First-principles data

crystal & symmetry & system & method & O adsorption energy (r2SCAN) [eV] & r2SCAN E_ad(CO) [eV] & r2SCAN adsorption energy of O relative to that of CO [eV] \\
\hline
copper platinum tin telluride CuPt7Sn8Te8 & P1 & (101) face, slab: large & r2SCAN meta-GGA & 0.30 & -0.98 & 1.27 \\